First-principles data

At the DFT-PBE level, Sc2TaPt5 (space group P4/mmm, tetragonal) shows a ΔE_f of -0.9 eV per atom.

At the r²SCAN+D4 level, (NS2F4)(AsF6) (space group P1, triclinic) shows a ΔE_f of -1.7 eV per atom.

At the DFT-r2SCAN level, RbInS2 (space group I4/mcm, tetragonal) shows a crystal density of 3.94 g/cm3.

At the DFT-r2SCAN level, Gd2LuPt2 (space group R-3, rhombohedral) (remark: the magnetic order is undecided) shows a net spin moment of 3.1 μB per atom.